Simulation summary

harmonic transition-state theory on rev-vdW-DF2 run on reaction NiCp(NO)* → Ni(Cp)* + NO* on Ni-terminated δ-Ni2Si(100) (axes b < a < c) precovered with 22.9 Ni per nm², 1.05 nm² cell (remark: this method missed its lab check on clean surfaces' barriers; the barrier may be too high, as the path starts above the reactants' lowest state; the program warned about an electronic state; only an estimate, as no saddle converged; may be too fast, as any rise to the separated fragments isn't counted) finished: log10 of the forward rate constant in s⁻¹ at 200 °C = 9.2, log10 of the forward rate constant in s⁻¹ at 300 °C = 9.9, log10 of the forward rate constant in s⁻¹ at 400 °C = 10.4, log10 of the reactive sticking coefficient at 300 °C = 0.0
B2GP-PLYP-D3(BJ)//ωB97X-D3(BJ) run on gaseous Pt(C2Me2)(CO)2, name: (2-butyne)dicarbonylplatinum (remark: not checked against measurements) finished: IP_vert = 8.38 eV, IE_ad = 8.13 eV
hybrid DFT (HSE06) run on 3C-SiC, defect pair of a vacancy on the Si sublattice and a substitutional O impurity at the C site (V_Si–O_C), in its lowest form at each charge (remark: not checked against measurements) finished: relaxation volume for q = -1, EF at the VBM = -0.5 Å³, relaxation volume in charge state -1 with the Fermi level at the conduction band minimum = -0.1 Å³, min. slope of formation energy vs. (001) biaxial tensile strain across orientational variants of the defect, q = -1, EF = VBM = -24 meV/%, maximum dE_f/dε over defect orientations for biaxial tensile strain in the (001) plane, q = -1, EF at the VBM = 27 meV/%, rate of change of the formation energy with uniaxial-stress tensile strain along [110], q = -1, Fermi energy at the valence band edge, lowest value over orientations = -16 meV/%, maximum strain derivative of the defect formation energy over orientations, uniaxial tension along [110], charge state -1, Fermi level at the VBM = 44 meV/%
r²SCAN ΔSCF on r²SCAN+rVV10 geometries run on AlN(101̄0) with coadsorbed OH and H, one on each first-layer Al and N atom, respectively, C atom (in C6H18N3Ti; bonded to 3 H and N; one of 6 alike) of the adsorbed product of the step O-H* + Ti(NMe2)4 → O-Ti(NMe2)3* + HNMe2, coverage 1.08 per nm² (remark: not checked against measurements; the surface is metastable, as it has a lower form; the product may have lower forms) finished: ΔBE(C 1s) referenced to C with 3 H neighbors and one N neighbor in gaseous Ti(NMe2)4, 8-atom average = -0.17 eV, initial-state part of the C 1s shift (relative to C bonded to 3 H and N in gaseous Ti(NMe2)4, a mean over 8 such atoms) = 0.58 eV, final-state (screening) part of the C 1s shift (relative to C bonded to 3 H and N in gaseous Ti(NMe2)4, a mean over 8 such atoms) = -0.75 eV
r²SCAN+rVV10 run on chlorine-covered rutile TiO₂(110) with 2.6 on-top and 2.6 bridge-site Cl atoms per nm², etch step *TiCl2 + *O + HF(g) + HF(g) → *TiCl2-F + *O-H + HF(g), where F is shared with Ti (HF splitting its H-F bond over TiCl2 and O, with a second HF as the proton's relay), at a site where one Ti atom starts bonded to O at 1.83, O at 1.84, O at 1.96, O at 2.01, Cl at 2.47, Cl at 2.50 Å, 1.15 nm² cell (remark: includes the strain of a crowded layer; sensitive to the slab's thickness; the saddle covers only a later part of the step) finished: Bader charge of the reacting Ti atom at the transition state = 2.28 e, Bader charge of the reacting O atom at the transition state = -1.27 e
hybrid DFT (HSE06) run on N on O's site near the interface of amorphous SiO2 on amorphous InGaZnO4, 1.1 Å into the amorphous InGaZnO4 from interface 2 (remark: one site in one model; the glass itself may hold the carrier; the defect moves or rebonds away from this site; an unsure charge correction; this method missed its lab check) finished: defect level (+4/-1) above EV of a-InGaZnO₄ = 1.76 eV
DFT (r2SCAN) run on monoclinic HfO₂, defect pair of interstitial H and a vacancy on the O sublattice (Hᵢ–V_O), on the O site with 3 Hf neighbours at a mean 2.08 Å, net spin 1 μB at charge 0 and 0 μB at charge -1, in a metastable form at charge -1 (remark: one charge is never the lowest (negative U); the host also self-traps holes; such energies were too low in their lab check) finished: vertical emission energy for radiative capture of a hole by the defect in charge state -1 = 2.86 eV
G0W0@ωB97X-D3(BJ)//ωB97X-D3(BJ) run on gaseous NbF4(NCO), name: tetrafluoro(isocyanato)niobium (remark: not checked against measurements) finished: binding energy of occupied level 7 counted down from the HOMO, degenerate levels counted once = 17.0 eV, binding energy of occupied level 8 counted down from the HOMO, degenerate levels counted once = 17.2 eV, binding energy of occupied level 9 counted down from the HOMO, degenerate levels counted once = 17.3 eV, binding energy of occupied level 10 counted down from the HOMO, degenerate levels counted once = 17.4 eV, binding energy of occupied level 11 counted down from the HOMO, degenerate levels counted once = 17.8 eV, binding energy of occupied level 12 counted down from the HOMO, degenerate levels counted once = 18.1 eV
DFT (r2SCAN) run on WC [P6̄m2], Au diffusion by exchange with a vacancy, on W's site, paired with a vacancy of W (remark: not checked against measurements; activation energies built on it missed their lab check) finished: in-plane migration barrier, (001) plane = 4.31 eV, Em (3D), upper bound = 4.83 eV, highest saddle-point energy for solute jumps, relative to the most stable solute–vacancy pair = 3.15 eV
PBEsol on HSE06 geometries run on cubic In₂O₃, substitutional Cd impurity at the In site (Cd_In), charge 0, spin 1/2, on the In site with 6 O at a mean 2.19 Å, about C2 symmetry finished: sum of Cd atomic spin populations = 0.10 electrons, sum of In atomic spin populations = -0.01 electrons, sum of O atomic spin populations = 0.91 electrons
hybrid DFT (HSE06) run on O-vacancy defect near the interface between GeO₂ and Ge(111), 2.3 Å into the amorphous GeO2 from interface 1, at a site bonded to 2 Ge (remark: one site in one model; this method missed its lab check) finished: effective correlation energy U_eff at charge state +1 = -0.44 eV
G0W0@ωB97X-D3(BJ)//ωB97X-D3(BJ) run on gaseous Ru(EtCp)(dmpd), name: (2,4-dimethylpentadienyl)(ethylcyclopentadienyl)ruthenium (DER) (remark: not checked against measurements) finished: binding energy of occupied level 31 counted down from the HOMO, degenerate levels counted once = 26.8 eV
HSE06-D3(BJ)//r²SCAN+rVV10 run on β-Si3N4(0001) with 6.0 F and 6.0 NH per nm², etch step (*N)2SiF2 + HF(g) + HF(g) → (*N)SiF3 + *NH + HF(g) (HF breaking the Si-N back bond, with a second HF as the proton's relay; once the site has reacted with 1 HF; the site also has a dative bond to *NH2), 1.50 nm² cell (remark: not checked against measurements) finished: pre-reaction coadsorption energy of the two molecules (negative values indicate binding) = -1.01 eV
HSE06 on r²SCAN+rVV10 geometries run on halite-type AlN with antimony replacing 4.17% of the host cations, stress-free, one quasi-random Al46Sb2N48 cell (remark: this method missed its lab check) finished: theoretical band-gap energy (counting any defect levels) = 2.96 eV
r²SCAN+rVV10//rev-vdW-DF2 run on Mo(PF₃)₅ on Mo(110) with 3.4 preadsorbed I atoms per nm², 1.75 nm² cell (remark: the same calculation in rev-vdW-DF2 missed its lab check on clean surfaces; an adsorbed state may be short-lived) finished: formation energy taking Mo(s), HF(g), PH₃(g) and H₂(g) as the reference states = -12.85 eV
HSE06 ΔSCF on r²SCAN+rVV10 geometries run on ZrO₂(001) (monoclinic, hydroxylated, bridging OH at 7.5 nm⁻²), C atom (in C6H17HfN2O; bonded to 3 H and C; one of 2 alike) of the adsorbed product of the step O-Hf(NEtMe)3* + H2O → O-Hf(NEtMe)2(OH)* + HNEtMe (earlier: Hf(NEtMe)4 binds at O-H and loses NEtMe as HNEtMe), coverage 0.93 per nm² (remark: not checked against measurements; the product may have lower forms) finished: C 1s BE shift referenced to C attached to 3 H and one C in TEMAHf vapor = -0.63 eV